amorphous In-Ga-Zn oxide (In:Ga:Zn = 3:2:1), O atom (bonded to 1 Ga and 2 Zn; 2.64 Å from the defect) at an O vacancy holding one H (charge -1; as H on metal; the missing O was bonded to 2 In, 1 Ga and 1 Zn; nearest metals Ga at 1.6 Å, In at 2.1 Å, In at 2.2 Å, Zn at 2.9 Å and Zn at 3.0 Å) | HSE06 on r2SCAN geometries (remark: such values missed their lab check; a learned potential made the glass; it may ionize in a larger cell; metals trap two of the electrons, and in HSE06 such forms are almost never as stable as charge +1) | C_Q (e²qQ/h) of ¹⁷O 5.48 MHz
amorphous In-Ga-Zn oxide (In:Ga:Zn = 2:3:1), O atom (bonded to 1 In, 1 Ga and 1 Zn; 3.67 Å from the defect) at interstitial H (charge +1; as a hydroxyl; nearest metals Ga at 2.5 Å, In at 2.6 Å, In at 2.8 Å, In at 2.8 Å and In at 3.1 Å) | r2SCAN (remark: such values missed their lab check; a learned potential made the glass) | C_Q (e²qQ/h) of ¹⁷O 3.97 MHz | quadrupolar asymmetry parameter η_Q 0.51
a-In-Ga-O (cation ratio In:Ga = 1:5), O atom (bonded to 3 Ga at 1.84 to 2.05 Å), quenched structure 3, no defects | r2SCAN (remark: such values missed their lab check; a learned potential made the glass) | C_Q (e²qQ/h) of ¹⁷O 4.71 MHz | quadrupolar asymmetry parameter η_Q 0.42
amorphous phase of In-Ga-Zn-O with 1:2:1 cation stoichiometry, O atom (bonded to 1 In, 2 Ga and 1 Zn; 3.07 Å from the defect) at interstitial H (charge +1; as a hydroxyl; nearest metals Ga at 2.4 Å, Ga at 2.4 Å, Zn at 2.6 Å, Zn at 2.7 Å and In at 2.8 Å) | LAK on r2SCAN geometries (remark: such values missed their lab check; a learned potential made the glass) | C_Q (e²qQ/h) of ¹⁷O 1.06 MHz
a-Ga-Zn-O (cation ratio Ga:Zn = 5:1), O atom (bonded to 3 Ga at 1.85 to 1.96 Å), quenched structure 3, no defects | HSE06 on r2SCAN geometries (remark: such values missed their lab check; a learned potential made the glass) | C_Q (e²qQ/h) of ¹⁷O 6.38 MHz
a-In-Ga-O (cation ratio In:Ga = 1:2), O atom (bonded to 1 In and 2 Ga; 2.95 Å from the defect) at an O vacancy holding one H (charge -1; as H on metal; the missing O was bonded to 3 Ga; nearest metals Ga at 2.0 Å, Ga at 2.0 Å, Ga at 2.6 Å, In at 3.2 Å and Ga at 3.3 Å) | HSE06 on r2SCAN geometries (remark: such values missed their lab check; a learned potential made the glass; metals trap two of the electrons, and in HSE06 such forms are almost never as stable as charge +1) | C_Q (e²qQ/h) of ¹⁷O 5.74 MHz